First-principles data

TiMoAl6 (P4/mmm) by PET-OMat-S (machine-learned potential) => lowest optical phonon at the zone centre (negative if imaginary) 141.9 cm⁻¹
Y2ScInN4 (I4/mmm) by GGA-PBEsol => lowest optical phonon at the zone centre (negative if imaginary) 113.1 cm⁻¹
HfZr3O8 (C222) by LDA => lowest optical phonon at the zone centre (negative if imaginary) 112.2 cm⁻¹, mean electronic relative permittivity 4.397, long-wavelength refractive index (mean over directions) 2.097
CuWO3 (Pm-3m), on the lattice of LiWO3 by GGA-PBEsol => lowest optical phonon at the zone centre (negative if imaginary) -78.67 cm⁻¹
ZrPbGeSiO8 (P2) by MACE-MPA-0 (machine-learned potential) => lowest optical phonon at the zone centre (negative if imaginary) 93.36 cm⁻¹
Al4P2AsSb (Pmm2), uniaxial strain ∥ [010]: +2% by GFN1-xTB (tight binding) => lowest optical phonon at the zone centre (negative if imaginary) 40.12 cm⁻¹
Mg2HfSiO6 (R3) by GGA-PBEsol => lowest optical phonon at the zone centre (negative if imaginary) 181.9 cm⁻¹
1T-TaSe2 (P-3m1), -1% biaxial strain in the (0001) plane by optB88-vdW => lowest optical phonon at the zone centre (negative if imaginary) 136.5 cm⁻¹
W3Nb (Cmmm) by MACE-MPA-0 (machine-learned potential) => lowest optical phonon at the zone centre (negative if imaginary) 88.65 cm⁻¹
LiNO3 (lithium nitrate) (R-3c), uniaxial strain ∥ [11-20]: -0.5% by GGA-PBEsol => lowest optical phonon at the zone centre (negative if imaginary) 132.1 cm⁻¹, mean electronic relative permittivity 2.717, long-wavelength refractive index (mean over directions) 1.648 [measured: unstrained LiNO3 (R-3c): refractive index = 1.735 (at 589 nm, in the basal plane)]
Ta2Nb3N5 (P-6m2), -2.25% biaxial strain parallel to (0001), zero out-of-plane strain by r²SCAN => lowest optical phonon at the zone centre (negative if imaginary) 97.59 cm⁻¹
AgLiTa2O6 (R3) by GGA-PBE => lowest optical phonon at the zone centre (negative if imaginary) 68.33 cm⁻¹, mean electronic relative permittivity 5.713, long-wavelength refractive index (mean over directions) 2.390, birefringence (extraordinary less ordinary index) -0.024